Within SevenNet-l3i5 (machine-learned potential), neutral interstitial Cu (Cuᵢ) in Mn1 Sb4 Se7 in #12 (pure-element reservoirs, 36-atom supercell) (remark: not the ground state) is found to have a formation energy of 0.16 eV.